Calculated properties

Formula & Symmetry & Functional & Result \\
\hline
Ba2RhIn & Cm & r2SCAN+rVV10 & ωp 2.83 eV; √⟨v_F²⟩ 3.41 ×10⁵ m/s; bulk resistivity × electron mean free path 24.2 ×10⁻¹⁶ Ω m²; lowest Drude plasma frequency 2.42 eV; max. plasma freq. 3.36 eV; electrical resistivity times electron mean free path (ρ·λ) for transport along the best axis 18.5 ×10⁻¹⁶ Ω m² \\
Ga9Ru2Y3 & Immm & r2SCAN & principal component of the electric field gradient at the ruthenium site -2.18 ×10²¹ V/m²; EFG asymmetry parameter η at the Ru site 0.13; Ru quadrupolar coupling constant CQ (absolute value) 24.2 MHz; frequency of the uppermost Ru NQR line 7.25 MHz \\
MnAgO3 & P-1 & r2SCAN+U & Ag 4d projected DOS at the Fermi level (states/eV per Ag atom) 0.090; Mn 3d projected DOS at the Fermi level (states/eV per Mn atom) 0.042; O 2p projected DOS at the Fermi level (states/eV per O atom) 0.055 \\
LaYCo2Ga2 & P-3m1 & r2SCAN & formation energy -0.33 eV/atom \\
InZnLaSe3 & Cmcm & r2SCAN+rVV10 & average net Bader charge per La atom 1.83 e; average net Bader charge per Zn atom 0.69 e; average net Bader charge per In atom 0.67 e; average net Bader charge per Se atom -1.06 e \\
Ta5B2P & I4/mcm & r2SCAN & average net Bader charge per Ta atom 0.92 e; average net Bader charge per B atom -1.41 e; average net Bader charge per P atom -1.77 e \\
KMnPO4 (potassium manganese(II) phosphate) & P-1 & r2SCAN+U & electron effective mass along a direction 25° from [100] 0.52 m_e; electron m* at 14° relative to [1−1−1] 0.54 m_e; electron m* at 19° relative to [1−11] 0.56 m_e \\
VFr2I5 & Fmm2 & r2SCAN+U+rVV10 & calculated Eg 1.10 eV \\
In2CaP2 & P63/mmc & r2SCAN & m*_DOS (electrons) 0.60 m_e; effective conduction band density of states (300 K) 1.2e+19 cm^-3; CB1–CB2 separation 0.16 eV; mh 0.22 m_e; DOS effective mass m*_DOS (holes) 0.38 m_e; valence-band effective DOS at room temperature 5.8e+18 cm^-3 \\
K4PtO4 & C2/m & r2SCAN & formation energy -1.28 eV/atom \\
In3Ga2F9 & R-3c & r2SCAN shifted to the HSE06 gap & no(589 nm) 1.86; refractive index at 589 nm for light polarized along c 1.83 \\
TaV8W3 & P3m1 & r2SCAN & average volume per atom 14.3 Å3/atom \\
CdLiKS2 & C2/m & r2SCAN+rVV10 & electron band mass 0.31 m_e \\
Zn16AgZr2 & R3m & r2SCAN & nearest-neighbour Zn–Zn distance 2.46 Å; first-neighbor distance r(Ag–Zn) 2.64 Å; first-neighbor distance r(Zr–Zn) 2.92 Å \\
C13H10Cl2O3S & P-1 & r2SCAN+rVV10 & m*_DOS (electrons) 7.4 m_e; effective conduction band density of states (300 K) 5e+20 cm^-3; CB1–CB2 separation 0.01 eV; mh 17 m_e; DOS effective mass m*_DOS (holes) 14 m_e; valence-band effective DOS at room temperature 1.3e+21 cm^-3 \\
NbRuGa & P63/mmc & r2SCAN & density of states at the Fermi energy 0.52 per eV per atom \\
Ba2PdAu3In4 & P-4m2 & r2SCAN & Ba 5d projected DOS at the Fermi level (states/eV per Ba atom) 0.62; Pd 4d projected DOS at the Fermi level (states/eV per Pd atom) 0.19; Au 5d projected DOS at the Fermi level (states/eV per Au atom) 0.091; In 5s projected DOS at the Fermi level (states/eV per In atom) 0.063; In 5p projected DOS at the Fermi level (states/eV per In atom) 0.69 \\
ScFe2Ba3O8 & P2/c & HSE06 & max abs(m) in Fe atomic spheres 3.50 Bohr magnetons; max abs(m) in O atomic spheres 0.17 Bohr magnetons \\
Mg2CuZn2 & Cmc21 & r2SCAN & shear modulus μ 43.7 GPa; Young's modulus of elasticity 108 GPa; Poisson's ratio σ 0.24; crystallographic density Dx 4.95 g cm⁻³; bulk modulus of elasticity 67.5 GPa; AU 0.22 \\
Fe11VSi4 & R-3m & r2SCAN & first-neighbor distance r(Fe–Si) 2.38 Å; nearest-neighbour Fe–Fe distance 2.41 Å; first-neighbor distance r(V–Fe) 2.42 Å \\
YBi2O4Te & P4/mmm & r2SCAN & formation energy -1.93 eV/atom \\
Pd12La4Si & Im-3m & r2SCAN & number of 5d electrons per lanthanum atom in filled states 2.0; EF-referenced center of mass of the occupied La 5d partial DOS -3.42 eV; number of 4f electrons per lanthanum atom in filled states 0.2; EF-referenced center of mass of the occupied La 4f partial DOS -2.98 eV; number of 4d electrons per palladium atom in filled states 9.3; EF-referenced center of mass of the occupied Pd 4d partial DOS -3.38 eV \\
Ca2NBr (calcium nitride bromide) & R-3m & r2SCAN shifted to the HSE06 gap & no(589 nm) 2.17; refractive index at 589 nm for light polarized along c 2.20 \\
CsRbAt2O6 & Pm & r2SCAN shifted to the HSE06 gap + spin-orbit coupling & calculated absorption onset relative to the band gap 0.00 eV; photon energy hν at the 10 per micron onset of direct absorption 3.02 eV; optical absorption coefficient for vertical transitions at a wavelength of 589 nm 2.9 per μm; photovoltaic efficiency limit of a 0.5 μm film from direct optical transitions 24.6 % \\